Calculated properties

formula, system, method, remark, result
polar orthorhombic (Pca21) HfO2, "clamped to the polar phase's (011) plane at +3% biaxial strain, in its own lowest orientation", DFT (r2SCAN), not checked against measurements, shortest edge of the pseudocubic cell 5.046 Å; middle edge of the pseudocubic cell 5.096 Å; longest edge of the pseudocubic cell 5.404 Å
entrance-channel complex of the gas-phase RhCl(PF3) + H2 → RhH2Cl(PF3) oxidative addition, triplet spin state, ωB97M-V//ωB97X-D3(BJ), not checked against measurements, enthalpy at 298 K relative to the separated reactants -16.1 kJ/mol